Formula & Symmetry & Case & Theory & Remark & Apparent activation energy for a-axis diffusion by the Al vacancy mechanism at 300 °C, vacancy formation plus migration [eV] & Effective activation energy for Al interstitial-mediated diffusion along the a axis at 300 °C (formation + migration) [eV] \\
\hline
Al6Re & Cmcm & 0.2 at.% Re-rich & PBEsol + dilute-defect thermodynamics & the same calculation in r2SCAN missed its lab check on diffusion in compounds & 1.75 & 2.19 \\